{"compound": "AlB2-type HfB2", "space_group": "No. 191", "method": "hybrid DFT (HSE06)", "min. optical phonon freq. at Γ (imag. as negative) [1/cm]": 455.8}
{"compound": "yttrium lutetium zirconium phosphide YLu3Zr2P6", "space_group": "No. 38", "method": "DFT (r2SCAN)", "min. optical phonon freq. at Γ (imag. as negative) [1/cm]": 82.61}